compound & case & functional & remark & electric quadrupole coupling constant C_Q of the ²H nucleus [MHz] & electric field gradient asymmetry parameter \\
\hline
a-InGaZnO4 (cooling rate 270 K/ps) & H atom (of a hydroxyl; nearest O at 0.969 and 2.25 Å; its O has In at 2.16 Å (which has 6 O), In at 2.25 Å (6 O), Zn at 2.26 Å (5 O), Zn at 2.45 Å (5 O)) at interstitial H (charge +1; as a hydroxyl; nearest metals In at 2.5 Å, Zn at 2.5 Å, Zn at 2.7 Å, Zn at 2.7 Å and In at 2.7 Å) & LAK on r²SCAN geometries & such values missed their lab check, which had only other elements; a learned potential made the glass & 0.288 & 0.03 \\
a-In-Ga-O (cation ratio In:Ga = 1:2) & H atom (of a hydroxyl; nearest O at 0.995 and 1.59 Å; its O has Ga at 1.89 Å (which has 5 O), In at 2.22 Å (6 O)) at interstitial H (charge +1; as a hydroxyl; nearest metals Ga at 2.4 Å, Ga at 2.5 Å, In at 2.6 Å, In at 2.9 Å and In at 3.1 Å) & LAK on r²SCAN geometries & such values missed their lab check, which had only other elements; a learned potential made the glass & 0.195 & 0.10 \\
amorphous multicomponent oxide with In, Ga and Zn cations in a mole ratio of 3:2:1 & H atom (neighbours In at 1.87 Å (which has 5 O), In at 2.00 Å (5 O); nearest O at 2.47 and 2.51 Å) at interstitial H (charge -1; as H on metal; nearest metals In at 1.9 Å, In at 2.0 Å, Ga at 2.8 Å, Ga at 3.0 Å and In at 3.5 Å) & HSE06 on r²SCAN geometries & such values missed their lab check, which had only other elements; a learned potential made the glass; the structure isn't a minimum in HSE06; usually not the lowest form at this charge & 0.038 & 0.75 \\
amorphous multicomponent oxide with In, Ga and Zn cations in a mole ratio of 2:1:1 & H atom (neighbours Zn at 1.67 Å (which has 3 O), In at 1.96 Å (5 O); nearest O at 2.43 and 2.52 Å) at interstitial H (charge -1; as H on metal; nearest metals Zn at 1.7 Å, In at 2.0 Å, Ga at 2.7 Å, In at 3.2 Å and In at 3.3 Å) & DFT-r2SCAN & such values missed their lab check, which had only other elements; a learned potential made the glass; usually not the lowest form at this charge & 0.041 & 0.68 \\
a-In-Zn-O (cation ratio In:Zn = 2:1) & H atom (neighbours Zn at 1.74 Å (which has 4 O), In at 1.89 Å (4 O); nearest O at 2.73 and 2.82 Å) at an O vacancy holding one H (charge +1; as H on metal; the missing O was bonded to 2 In and 2 Zn; nearest metals In at 2.1 Å, Zn at 2.2 Å, Zn at 2.6 Å, In at 2.6 Å and Zn at 3.3 Å) & LAK on r²SCAN geometries & such values missed their lab check, which had only other elements; a learned potential made the glass & 0.065 & 0.16 \\
am-In2O3 & H atom (neighbours In at 1.78 Å (which has 3 O), In at 2.10 Å (4 O); nearest O at 2.60 and 2.68 Å) at an O vacancy holding two H (charge 0; as two H on metals; the missing O was bonded to 4 In; nearest metals In at 2.0 Å, In at 2.1 Å, In at 2.9 Å, In at 3.2 Å and In at 3.6 Å) & LAK on r²SCAN geometries & such values missed their lab check, which had only other elements; a learned potential made the glass; the structure isn't a minimum in HSE06 & 0.061 & 0.21 \\
amorphous Ga2O3 & H atom (of a hydroxyl; nearest O at 0.969 and 2.38 Å; its O has Ga at 1.85 Å (which has 4 O), Ga at 1.94 Å (5 O)) at interstitial H (charge -1; as a hydroxyl; nearest metals Ga at 2.4 Å, Ga at 2.4 Å, Ga at 2.8 Å, Ga at 3.0 Å and Ga at 3.3 Å) & HSE06 on r²SCAN geometries & such values missed their lab check, which had only other elements; a learned potential made the glass; metals trap two of the electrons, and in HSE06 such forms are almost never as stable as charge +1; includes a lasting rearrangement of the glass & 0.287 & 0.08 \\
amorphous In-Ga-Zn oxide (In:Ga:Zn = 3:1:2) & H atom (of a hydroxyl; nearest O at 0.980 and 2.00 Å; its O has Zn at 1.94 Å (which has 4 O), In at 2.23 Å (6 O), Ga at 2.33 Å (5 O)) at interstitial H (charge -1; as a hydroxyl; nearest metals Zn at 2.5 Å, Ga at 2.9 Å, In at 2.9 Å, Ga at 2.9 Å and In at 3.0 Å) & LAK on r²SCAN geometries & such values missed their lab check, which had only other elements; a learned potential made the glass; it may ionize in a larger cell; metals trap two of the electrons, and in HSE06 such forms are almost never as stable as charge +1 & 0.251 & 0.01 \\
amorphous multicomponent oxide with In, Ga and Zn cations in a mole ratio of 2:3:1 & H atom (neighbours Ga at 1.69 Å (which has 4 O), In at 1.94 Å (5 O); nearest O at 2.55 and 2.56 Å) at an O vacancy holding one H (charge +1; as H on metal; the missing O was bonded to 1 In and 2 Ga; nearest metals Ga at 2.0 Å, In at 2.0 Å, Ga at 2.4 Å, Ga at 3.5 Å and Zn at 3.5 Å) & LAK on r²SCAN geometries & such values missed their lab check, which had only other elements; a learned potential made the glass & 0.068 & 0.20 \\
amorphous In-Ga-Zn oxide (In:Ga:Zn = 5:1:3) & H atom (of a hydroxyl; nearest O at 0.969 and 2.27 Å; its O has Zn at 2.03 Å (which has 4 O), In at 2.36 Å (6 O), In at 2.39 Å (6 O)) at interstitial H (charge +1; as a hydroxyl; nearest metals Zn at 2.4 Å, In at 2.7 Å, Ga at 2.8 Å, In at 2.8 Å and Zn at 3.0 Å) & HSE06 on r²SCAN geometries & such values missed their lab check, which had only other elements; a learned potential made the glass & 0.297 & 0.05 \\
amorphous Ga-Zn oxide (Ga:Zn = 1:1) & H atom (neighbours Zn at 1.58 Å (which has 3 O); nearest O at 2.48 and 2.55 Å) at interstitial H (charge -1; as H on metal; nearest metals Zn at 1.6 Å, Ga at 2.2 Å, Ga at 2.4 Å, Ga at 2.9 Å and Ga at 3.0 Å) & DFT-r2SCAN & such values missed their lab check, which had only other elements; a learned potential made the glass; usually not the lowest form at this charge & 0.066 & 0.24 \\
amorphous multicomponent oxide with In, Ga and Zn cations in a mole ratio of 1:4:1 & H atom (neighbours Ga at 1.57 Å (which has 3 O), Zn at 1.77 Å (4 O); nearest O at 2.30 and 2.52 Å; H at 2.03 Å) at an O vacancy holding two H (charge 0; as two H on metals; the missing O was bonded to 3 Ga; nearest metals Ga at 1.8 Å, Ga at 2.0 Å, Ga at 2.4 Å, Ga at 2.8 Å and Zn at 3.2 Å) & HSE06 on r²SCAN geometries & such values missed their lab check, which had only other elements; a learned potential made the glass & 0.099 & 0.14 \\
amorphous In-Ga-Zn oxide (In:Ga:Zn = 1:1:2) & H atom (of a hydroxyl; nearest O at 1.033 and 1.51 Å; its O has Ga at 1.88 Å (which has 4 O), Zn at 2.03 Å (3 O), In at 2.30 Å (6 O)) at interstitial H (charge -1; as a hydroxyl; nearest metals Ga at 2.3 Å, Zn at 2.4 Å, Zn at 2.5 Å, Ga at 2.6 Å and In at 2.8 Å) & DFT-r2SCAN & such values missed their lab check, which had only other elements; a learned potential made the glass; metals trap two of the electrons, and in HSE06 such forms are almost never as stable as charge +1; includes a lasting rearrangement of the glass & 0.128 & 0.03 \\
amorphous multicomponent oxide with In, Ga and Zn cations in a mole ratio of 1:1:4 & H atom (neighbours Zn at 1.70 Å (which has 3 O), In at 1.91 Å (5 O); nearest O at 2.50 and 2.69 Å) at interstitial H (charge -1; as H on metal; nearest metals Zn at 1.7 Å, In at 1.9 Å, Zn at 2.5 Å, In at 2.9 Å and Zn at 3.2 Å) & HSE06 on r²SCAN geometries & such values missed their lab check, which had only other elements; a learned potential made the glass; usually not the lowest form at this charge & 0.075 & 0.06 \\
amorphous multicomponent oxide with In, Ga and Zn cations in a mole ratio of 2:2:1 & H atom (neighbours Zn at 1.64 Å (which has 3 O), In at 1.93 Å (5 O); nearest O at 2.63 and 2.75 Å) at interstitial H (charge -1; as H on metal; nearest metals Zn at 1.6 Å, In at 1.9 Å, In at 3.0 Å, Zn at 3.3 Å and Zn at 3.3 Å) & HSE06 on r²SCAN geometries & such values missed their lab check, which had only other elements; a learned potential made the glass; usually not the lowest form at this charge; includes a lasting rearrangement of the glass & 0.058 & 0.42 \\
a-In-Zn-O (cation ratio In:Zn = 1:1) & H atom (of a hydroxyl; nearest O at 0.969 and 2.36 Å; its O has In at 2.19 Å (which has 5 O), In at 2.48 Å (6 O), In at 2.56 Å (6 O)) at interstitial H (charge +1; as a hydroxyl; nearest metals Zn at 2.3 Å, Zn at 2.5 Å, In at 2.6 Å, Zn at 2.9 Å and In at 2.9 Å) & DFT-r2SCAN & such values missed their lab check, which had only other elements; a learned potential made the glass & 0.295 & 0.04 \\
a-In-Ga-O (cation ratio In:Ga = 2:1) & H atom (neighbours In at 1.94 Å (which has 5 O), In at 1.94 Å (5 O); nearest O at 2.52 and 2.60 Å) at an O vacancy holding one H (charge +1; as H on metal; the missing O was bonded to 3 In and 1 Ga; nearest metals In at 2.1 Å, Ga at 2.1 Å, In at 2.4 Å, In at 2.6 Å and In at 3.3 Å) & LAK on r²SCAN geometries & such values missed their lab check, which had only other elements; a learned potential made the glass & 0.038 & 0.89 \\
amorphous In-Zn oxide (In:Zn = 1:3) & H atom (of a hydroxyl; nearest O at 0.976 and 2.73 Å; its O has Zn at 1.96 Å (which has 4 O), In at 2.08 Å (5 O)) at interstitial H (charge -1; as a hydroxyl; nearest metals Zn at 2.4 Å, Zn at 2.4 Å, In at 2.5 Å, In at 2.6 Å and Zn at 3.4 Å) & HSE06 on r²SCAN geometries & such values missed their lab check, which had only other elements; a learned potential made the glass; it may ionize in a larger cell; metals trap two of the electrons, and in HSE06 such forms are almost never as stable as charge +1 & 0.269 & 0.08 \\
amorphous In-Ga-Zn oxide (In:Ga:Zn = 1:3:6) & H atom (of a hydroxyl; nearest O at 0.990 and 1.81 Å; its O has Zn at 1.92 Å (which has 3 O), Zn at 2.04 Å (5 O)) at an O vacancy holding two H (charge +2; as one H on metal and a hydroxyl; the missing O was bonded to 1 In, 1 Ga and 2 Zn; nearest metals Ga at 1.9 Å, Zn at 2.0 Å, Zn at 2.2 Å, In at 3.1 Å and Ga at 3.5 Å) & DFT-r2SCAN & such values missed their lab check, which had only other elements; a learned potential made the glass & 0.223 & 0.08 \\
amorphous multicomponent oxide with In, Ga and Zn cations in a mole ratio of 4:2:3 & H atom (of a hydroxyl; nearest O at 0.977 and 1.99 Å; its O has Ga at 1.97 Å (which has 4 O), Zn at 1.97 Å (4 O), In at 2.33 Å (6 O)) at interstitial H (charge -1; as a hydroxyl; nearest metals Ga at 2.4 Å, Zn at 2.5 Å, Ga at 2.8 Å, Ga at 2.9 Å and In at 3.0 Å) & HSE06 on r²SCAN geometries & such values missed their lab check, which had only other elements; a learned potential made the glass; it may ionize in a larger cell; metals trap two of the electrons, and in HSE06 such forms are almost never as stable as charge +1; includes a lasting rearrangement of the glass & 0.261 & 0.06 \\
amorphous multicomponent oxide with In, Ga and Zn cations in a mole ratio of 4:1:1 & H atom (of a hydroxyl; nearest O at 0.978 and 1.96 Å; its O has In at 2.13 Å (which has 5 O), In at 2.25 Å (6 O), In at 2.53 Å (6 O)) at interstitial H (charge +1; as a hydroxyl; nearest metals In at 2.4 Å, In at 2.6 Å, In at 2.7 Å, Zn at 2.7 Å and In at 3.1 Å) & DFT-r2SCAN & such values missed their lab check, which had only other elements; a learned potential made the glass & 0.259 & 0.04 \\
a-In-Ga-O (cation ratio In:Ga = 1:1) & H atom (neighbours Ga at 1.66 Å (which has 4 O), In at 1.96 Å (5 O); nearest O at 2.58 and 2.58 Å) at an O vacancy holding one H (charge +1; as H on metal; the missing O was bonded to 3 In and 1 Ga; nearest metals Ga at 1.9 Å, In at 2.2 Å, In at 2.5 Å, In at 2.8 Å and In at 3.2 Å) & HSE06 on r²SCAN geometries & such values missed their lab check, which had only other elements; a learned potential made the glass & 0.063 & 0.46 \\
amorphous multicomponent oxide with In, Ga and Zn cations in a mole ratio of 5:1:6 & H atom (of a hydroxyl; nearest O at 1.002 and 1.61 Å; its O has Zn at 2.14 Å (which has 4 O), In at 2.20 Å (6 O), In at 2.40 Å (6 O)) at interstitial H (charge -1; as a hydroxyl; nearest metals In at 2.2 Å, Zn at 2.4 Å, Zn at 2.5 Å, In at 2.5 Å and In at 2.9 Å) & HSE06 on r²SCAN geometries & such values missed their lab check, which had only other elements; a learned potential made the glass; metals trap two of the electrons, and in HSE06 such forms are almost never as stable as charge +1; includes a lasting rearrangement of the glass & 0.186 & 0.09 \\
amorphous multicomponent oxide with In, Ga and Zn cations in a mole ratio of 1:2:1 & H atom (neighbours Ga at 1.58 Å (which has 3 O); nearest O at 2.49 and 2.67 Å) at an O vacancy holding one H (charge -1; as H on metal; the missing O was bonded to 1 In and 2 Ga; nearest metals Ga at 1.9 Å, In at 2.5 Å, Ga at 2.7 Å, In at 3.0 Å and In at 3.6 Å) & DFT-r2SCAN & such values missed their lab check, which had only other elements; a learned potential made the glass; metals trap two of the electrons, and in HSE06 such forms are almost never as stable as charge +1; includes a lasting rearrangement of the glass & 0.068 & 0.03 \\
amorphous multicomponent oxide with In, Ga and Zn cations in a mole ratio of 1:3:2 & H atom (neighbours Zn at 1.66 Å (which has 3 O), Zn at 1.67 Å (3 O); nearest O at 2.57 and 2.63 Å) at interstitial H (charge -1; as H on metal; nearest metals Zn at 1.7 Å, Zn at 1.7 Å, Ga at 2.8 Å, Ga at 3.0 Å and Ga at 3.4 Å) & LAK on r²SCAN geometries & such values missed their lab check, which had only other elements; a learned potential made the glass; usually not the lowest form at this charge & 0.076 & 0.19 \\